When the Ge_Al-Zn_Al associate in AlN (charge -1, spin 1/2, about C1 symmetry, nucleus: Al with 4 N at 1.89 to 1.90 Å, 5.22 Å from the atom with the most spin) is calculated with hybrid DFT (HSE06) (remark: this charge is never the stable one; the isotropic part lacks core polarization), the a_iso(²⁷Al) is 13.7 MHz and the axial part b of the aluminum-27 hyperfine interaction (A∥ = A_iso + 2b) is 0.45 MHz.